Crystal, Symmetry, Case, Functional, Remark, net magnetization [μB/atom], experiment
Fe₂Pd₃Ni, -, "(100) film, about 12 Å thick ({112} on the underlying tetragonal axes), with Mn for the outermost Fe", BLYP, -, 1.40, -
(110)-oriented sodium nickelate surface, P2₁/c, 11.7 Å film, HSEsol, -, 0.25, -
(0001)-oriented Rh₂Ni₃ surface, R3̄m, 10.3 Å film, GGA-PBEsol, -, 0.73, -
Y2FeIrGa4, Amm2, "(110) surface, 8.9 Å film", r2SCAN+rVV10, not the ground state, 0.31, -
HfTiV₂Se₈, C2/m, "sheet, 1 layer", HSE06+D3(BJ), -, 0.22, -
ScCoPt₂, P4/mmm, -, SOGGA11, -, 0.41, -
(101̄1)-oriented Co₂Pd₃ surface, R3̄m, 6.9 Å film, GGA-PBEsol, -, 0.91, -
(100)-oriented TiCoAl surface, I4mm, 5.6 Å film, HSE, -, 0.68, -
(001)-oriented Rb₂CuCl₂Br₂ surface, Cmce, 10.7 Å film, r²SCAN, -, 0.14, -
Ta2CrS5Se, Cm, "sheet, 2 layers", rVV10, -, 0.22, -
VMn₃Te₈, R3̄m, -, r²SCAN, -, 0.90, -
(112̄0)-oriented TaTi₂O₆ surface, P3̄1m, 5.0 Å film, r²SCAN, -, 0.11, -
KRb₂MoSe₄, I4̄2m, -, GGA-PBEsol, -, 0.11, -
MnVSb₂O₈, Cmmm, -, GGA-PBEsol, -, 0.47, -
Li3Cu2O4, C2/m, -, AM05, -, 0.00, -
(110)-oriented K₂NiO₂ surface, I4/mmm, 5.5 Å film, HISS, -, 0.40, -
BaSrAu₄, -, "(100) film, about 7 Å thick ({11-20} on the underlying hexagonal axes), with Ni for the outermost Au", HSE, -, 0.36, -
Sr2CuCrO3S, P4/nmm, -, GGA-PBEsol, -, 0.38, -
FeCo₃, P3̄m1, -, HSE, -, 2.04, -
Fe₄CoSi, -, "(101) film, about 11 Å thick (on the ordered crystal's own axes), with Os for the outermost Fe", AM05, -, 1.14, -
(112̄0)-oriented Cs₂NaFeH₆ surface, P3̄m1, 12.3 Å film, HSEsol, -, 0.10, -
C14 Laves phase GdOs₂, -, -, GGA-PBEsol, -, 2.30, saturation moment per atom = 2.24 μB
(100)-oriented CoPtNi₂ surface, I4̄m2, 3.6 Å film, GGA-PBEsol, -, 0.98, -
(101)-oriented CaLaCo₄P₄ surface, P4/mmm, 3.5 Å film, vdW-DF-C09, -, 0.21, -
(100)-oriented MnNi₃ surface, I4/mmm, 3.5 Å film, r²SCAN, not the ground state, 1.60, -
(001)-oriented MnCo₈ surface, I4/mmm, 6.9 Å film, GGA-PBEsol, -, 1.87, -
(110)-oriented Ni₃Cu surface, P4/mmm, 5.2 Å film, GGA-PBEsol, -, 0.49, -
Hf₄Fe, I4/m, -, LDA, -, 0.04, -
(100)-oriented RuCo₂Ni₂ surface, C2/m, 3.6 Å film, HISS, -, 1.67, -
(112̄0)-oriented Co₂Al₅ surface, R3̄m, 6.9 Å film, r²SCAN, -, 0.36, -
Fe3CoPt4, P4/mmm, "(110) surface, 9.5 Å film", GGA-PBEsol, -, 1.54, -
Y2Sb, -, "(001) film, about 8 Å thick, with Er for the outermost Y", GGA-PBEsol, -, 0.73, -